Calculated properties

anti-K2NiF4-type Ca4Bi2O, +1.5% biaxial strain in the (100) plane; AM05; effective mass of electrons 0.20 m_0